Calculations on a freestanding sheet of GaIn3Se4 (Pm) (number of layers: 1) with PBE0@PBE yield a calculated band gap of 2.98 eV.